With HSE06 at r²SCAN's lattice, we obtain for carbon substituting for aluminum in sapphire (aluminum(III) oxide) (charge +1, C3 symmetry) a mean C–O distance (defect C to 3 O neighbours) of 1.292 Å.